{"compound": "Nb6FeAl2", "space_group": "P-62m", "method": "r2SCAN", "formation energy from the elements [eV atom⁻¹]": -0.14}